First-principles data

L12 trinickel aluminide, Ni-site Mg, 1 in 24 by MACE-MPA-0 (machine-learned potential) -> energy of substitution 0.6 eV
cubic antiperovskite Ca3SiO, Si-site As, 1 in 7 by r²SCAN -> energy of substitution -1.2 eV
Mo4S7Te (space group P3m1), In substituting for Mo (site 4 of 4), 1 in 12 by r2SCAN+rVV10 -> energy of substitution 3.7 eV
ZrTi2V2N5 (space group R-3m), S substituting for N (next to 6 V), 1 in 20 by vdW-DF2 (remark: doubtful: it includes the strain energy of another functional's geometry) -> energy of substitution 0.2 eV
rutile germania (space group P42/mnm, tetragonal), Ge-site W, 1 in 16 by LDA (remark: doubtful: it includes the strain energy of another functional's geometry) -> energy of substitution 0.6 eV
Ti4Cu2O (space group Fd-3m), Hf substituting for Ti (6-fold site), 1 in 16 by MACE-MPA-0 (machine-learned potential) -> energy of substitution 0.3 eV
magnesium cyanamide (MgCN2) (space group P63/mmc, hexagonal), Mg-site Sb, 1 in 18 by r²SCAN -> energy of substitution 6.8 eV
Al2Pt4ScY (space group P-6m2, hexagonal), Al-site Sn, 1 in 8 by r2SCAN+rVV10 -> energy of substitution 0.9 eV
zirconium triselenide (ZrSe3) (space group P21/m, monoclinic), Zr-site Fe, 1 in 8 by MACE-MPA-0 (machine-learned potential) (remark: doubtful: it includes the strain energy of another functional's geometry) -> energy of substitution 4.7 eV
Li2InGaS4 (space group I-4), Sn substituting for In, 1 in 4 by r2SCAN+D3(BJ)-ATM -> energy of substitution 1.8 eV
IrRuYB2 (space group I-4m2, tetragonal), Ru-site Ag, 1 in 5 by GGA-PBEsol -> energy of substitution 1.9 eV
zinc blende indium phosphide (space group F-43m, cubic), In-site B, 1 in 16 by r2SCAN+rVV10 -> energy of substitution 1.4 eV